silver interstitial near the heterointerface of an amorphous HfO<sub>2</sub> film on amorphous InGaZn<sub>4</sub>O<sub>7</sub>, 3.7 Å inward from interface 2 in amorphous InGaZn<sub>4</sub>O<sub>7</sub>, bonded to 4 O at q = +5 and to 3 O + 3 Zn at q = +1; TASK (remark: one site in one model; a metastable level in HSE06; the glass itself may hold the carrier; includes a wider rearrangement of the stack; involves a charge at which the stack's own anions bond to each other; the defect moves or rebonds away from this site; its depth differs with its charge); defect level (+4/+3) above E<sub>V</sub> of a-InGaZn<sub>4</sub>O<sub>7</sub> 0.20 eV
an O vacancy with added N near the interface of amorphous Al2O3 on amorphous InGaZn4O7, 1.9 Å into the amorphous Al2O3 from interface 1; TASK (remark: one site in one model; a metastable level in HSE06; the glass itself may hold the carrier; the defect moves or rebonds away from this site; includes a wider rearrangement of the stack; its depth differs with its charge; the same calculation in HSE06 missed its lab check); defect level (+2/+1) above E<sub>V</sub> of a-InGaZn<sub>4</sub>O<sub>7</sub> 0.62 eV